Simulation summary

C6H11F6N2P [No. 14], P = 2 GPa / r²SCAN+D3(BJ) (remark: without LO-TO splitting) / highest Γ-point phonon frequency: 3342 cm^-1
Sr2CuO2I [No. 166], biaxially strained by -1.6% in the (0001) plane / sX-LDA / calculated band gap: 3.5 eV